Simulation summary

According to rev-vdW-DF2//r2SCAN+rVV10, MgCp2 adsorbed on fluorinated monoclinic HfO2(001), with 7.6 bridging F per nm² (undissociated, 0.95 molecules/nm²) (remark: not checked against measurements; partly dissociated, with a bond stretched by over 18%; one of several forms of this termination; the surface is metastable, as it has a lower form) has an adsorption energy E_ads (negative = exothermic) of -1.28 eV. At the r2SCAN molecular dynamics level, a knocked-on arsenic atom in cubic GaAs [F-43m, #216] (E_recoil = 24.8 eV, single run, T = 0 K, N = 144 atoms, CN = 4 (Ga), PKA direction [-0.08 -1 -0.75], 33° off the PKA→Ga bond vector, impact parameter b = 0.6 Å to As 4.0 Å ahead) shows a t(E_pot,max) of 157.7 fs, a distance between the recoiling atom and its original site at the time of maximum PE of 4.63 angstrom, an As–As distance of closest approach in the simulation cell of 2.01 angstrom, an As–Ga distance of closest approach in the simulation cell of 1.75 angstrom and a Ga–Ga distance of closest approach in the simulation cell of 2.30 angstrom.